Computed values

Calculations on C18H15IF3NO in P1 with r2SCAN+rVV10 (remark: doubtful: it includes the strain energy of another functional's geometry) yield a ΔHf of -0.28 eV per atom.